Computed values

Formula  System  Functional  Remark  Reactant adsorption energy (negative if bound) [eV]  Reaction energy from separated reactants to separated products [eV]  Reaction energy from isolated reactants to adsorbed products (before desorption) [eV]  Desorption energy of the gaseous byproduct [eV]
α-cristobalite SiO2(101) with 4.9 single silanols per nm²  reaction O-H* + SnI4 → O-SnI3* + HI (first ligand exchange), 1.63 nm² cell  RPBE//r²SCAN+rVV10  not checked against measurements  0.36  1.03  1.03  0.00